DFT results

Formula & Space group & Case & Functional & Remark & Formation energy per atom [eV atom⁻¹] \\
\hline
Co$_{2}$HfSi$_{2}$ & I4/mmm & - & DFT-PBEsol & - & -0.84 \\
Rb2InGaAs2H2 & P3m1 & 3 + 3 superlattice & DFT-PBEsol & - & -0.33 \\
AlGaSe$_{2}$Te & R3m & - & r2SCAN+D3(BJ) & - & -0.64 \\
NaLiPbGeBr$_{3}$Cl$_{3}$ & R3 & superlattice with a 1 + 1 repeat & PET-OMat-S (machine-learned potential) & - & -1.34 \\
tetragonal Ag2Al3CuMoW & #99 & 1 + 1 superlattice & DFT-PBEsol & - & 0.17 \\
Sc$_{2}$VPO$_{8}$ & I$\bar{4}$m2 & superlattice with a 1 + 1 repeat & DFT-PBEsol & - & -2.99 \\
AgIn$_{3}$SbAsSe$_{2}$ & Pmm2 & superlattice with a 1 + 1 repeat & DFT (LDA) & doubtful: it includes the strain energy of another functional's geometry & -0.21 \\
BiSbNb$_{2}$O$_{8}$ & Cm & superlattice with a 2 + 2 repeat & DFT-r2SCAN & - & -2.31 \\
TaCo & Pm-3m & - & MACE-MPA-0 (machine-learned potential) & not the ground state & -0.10 \\
SrMg2AsP & Cmme & 2 + 2 superlattice & DFT (LDA) & doubtful: it includes the strain energy of another functional's geometry & -0.90 \\
MoAs & I4$_{1}$md & - & PET-MAD-S 1.6 (machine-learned potential) & - & -0.24 \\
Fe3Pt4Ni & I4/mmm & - & rVV10 & - & -0.17 \\
Y$_{2}$AuMg & Fm$\bar{3}$m & - & PET-OMat-S (machine-learned potential) & - & -0.44 \\
LiBS$_{2}$ & I$\bar{4}$2d & - & DFT-r2SCAN & - & -0.94 \\
Sr$_{3}$Pb$_{3}$Sn$_{2}$O$_{2}$ & R$\bar{3}$m & superlattice with a 1 + 1 repeat & DFT-r2SCAN & - & -1.06 \\
MgFePd2 & Pmmm & - & DFT-PBEsol & not the ground state & -0.30 \\
ScTiAu$_{2}$ & Pmm2 & superlattice with a 1 + 1 repeat & SevenNet-l3i5 (machine-learned potential) & - & -0.59 \\
LiCuAl$_{2}$Se$_{2}$S$_{2}$ & P$\bar{4}$ & superlattice with a 2 + 2 repeat & DFT (LDA) & doubtful: it includes the strain energy of another functional's geometry & -1.00 \\
CeSnO$_{4}$ & P4/mmm & superlattice with a 1 + 1 repeat & MS-PBEl & - & -2.27 \\
3R-AgAlO$_{2}$ & - & - & r2SCAN+D3(BJ) & - & -2.21 \\
Mo2SiP & P21/c & 2 + 2 superlattice & DFT-HSE06 & - & -0.45 \\
Hf2AgN & P63/mmc & - & PET-OMAD-S (machine-learned potential) & - & -0.98 \\
CoNiPt$_{2}$ & Pmmm & superlattice with a 3 + 3 repeat & DFT-PBEsol & - & -0.09 \\
Cu$_{2}$AlGaTe$_{4}$ & Pc & superlattice with a 2 + 2 repeat & DFT-PBEsol & - & -0.27 \\